First-principles data

| formula | symmetry | case | functional | VBM depth below vacuum [eV] |
|---|---|---|---|---|
| (001) tetragonal Ba2NiN2 surface | I4/mmm | film thickness 12.6 Å | r²SCAN+rVV10 | 1.6 |